Q: What does a calculation of effective masses (r2SCAN on HSE06's structure, without spin-orbit coupling) give for LaCu3Se3 in P-31m, No. 162?
A: The mean hole mass is 0.68 mₑ, the density-of-states mass of the electrons is 2.43 mₑ, the electron mass in the lightest direction is 0.96 mₑ, the electron mass in the heaviest direction is 1.26 mₑ, the electrons' distance to the next band at their edge is 0.32 eV and the density-of-states mass of the holes is 1.28 mₑ.

Task: estimate the a calculation of effective masses (r2SCAN on HSE06+D3's structure, without spin-orbit coupling) result for 1T-HfS2 in P-3m1.
Answer: mean hole mass 0.66 mₑ, density-of-states mass of the electrons 2.08 mₑ, electron mass in the lightest direction 0.47 mₑ, electron mass in the heaviest direction 2.42 mₑ, electrons' distance to the next band at their edge 3.12 eV and density-of-states mass of the holes 1.62 mₑ

Q: What does r2SCAN+rVV10, averaged at 300 K give for orthorhombic Sr2Si?
A: The mean hole mass is 0.70 mₑ.

In the lab, BaO (phase not stated) shows an electron mass of 0.86 m_e (500 to 700 K, polaron, Hall mobility).
Task: estimate the a calculation of effective masses (r2SCAN on HSE06's structure, without spin-orbit coupling) result for BaO in P63/mmc, No. 194.
Answer: mean hole mass 1.47 mₑ, density-of-states mass of the electrons 0.43 mₑ, electron mass in the lightest direction 0.38 mₑ, electron mass in the heaviest direction 0.581 mₑ, electrons' distance to the next band at their edge 2.63 eV and density-of-states mass of the holes 3.607 mₑ